| Crystal | Symmetry | Case | Theory | Result |
|---|---|---|---|---|
| HfZrNi2Si4 | Pm | +3% biaxial strain in the (001) plane, other dimensions held | PET-OMat-S (machine-learned potential) | E_strain 24.91 meV per atom; avg. in-plane stress (+ = tension) 8.564 GPa |
| Cd3Zn2O5 | R-3m | +2% uniaxial strain along [0001] | r2SCAN meta-GGA | E_strain 2.673 meV per atom; σ (uniaxial, tension positive) 3.740 GPa |
| SnO | - | nanosheet, ε_xx = +1%, other strain components zero, x ∥ shortest lattice vector | r2SCAN meta-GGA | E_strain 0.281 meV per atom; uniaxial stress (tension positive) 0.437 N/m |
| Pb₅STe₄ | #139 | (001) in-plane biaxial strain of +1% | MACE-MPA-0 (machine-learned potential) | E_strain 2.012 meV per atom; avg. in-plane stress (+ = tension) 0.922 GPa |
| YCuOS | #25 | (001) in-plane biaxial strain of +2.4% | DFT (PBEsol) | E_strain 11.03 meV per atom |
| Y₂Sc₃N₅ | #12 | uniaxial strain ∥ [100]: +1.5% | DFT (PBEsol) | E_strain 2.773 meV per atom; σ (uniaxial, tension positive) 5.050 GPa |
| WMoTe4 | P-6m2 | +0.5% biaxial strain in the (0001) plane | rev-vdW-DF2 | E_strain 0.549 meV per atom; avg. in-plane stress (+ = tension) 0.746 GPa |
| Cu₂ZnSnS₄ | #121 | uniaxial strain ∥ [001]: +1% | MACE-MPA-0 (machine-learned potential) | E_strain 0.247 meV per atom; σ (uniaxial, tension positive) 0.396 GPa |
| GaBN₂ | #156 | biaxially strained by +1.6% in the (0001) plane, cell otherwise fixed | DFT (PBEsol) | E_strain 7.213 meV per atom; avg. in-plane stress (+ = tension) 8.442 GPa |
| IrIn₆Si₂O₈ | #225 | (001) in-plane biaxial strain of -2.4% | SevenNet-0 (machine-learned potential) | E_strain 5.000 meV per atom; avg. in-plane stress (+ = tension) -1.851 GPa |
| spinel MgGa₂O₄ | - | (001) in-plane biaxial strain of +1.5% | DFT-LDA | E_strain 2.689 meV per atom; avg. in-plane stress (+ = tension) 3.018 GPa |
| NaTl | #227 | (110) in-plane biaxial strain of +2% | PET-MAD-S 1.6 (machine-learned potential) | E_strain 2.549 meV per atom; avg. in-plane stress (+ = tension) 0.738 GPa |